DFT results

amorphous SiO2 with 4.1 OH per nm², reaction W(CO)6 → W(CO)5* + CO at a full inhibitor layer of (dimethylamino)trimethylsilane (bound by SiMe3(NMe2) + H* → SiC3H9* + C2H7N; 2.8 per nm²), 1.45 nm² cell, gas at 10 Pa by transition-state theory on rev-vdW-DF2//r2SCAN+rVV10 (remark: not checked against measurements; an unconfirmed saddle; one patch of a glass that a learned potential made; the slab has a lower form; with estimated vibrations) → log10 of net reaction events per site per second at 150 °C, disregarding competing reactions -23.5, log10 of net reaction events per site per second at 250 °C, disregarding competing reactions -19.1, log10 of net reaction events per site per second at 350 °C, disregarding competing reactions -16.1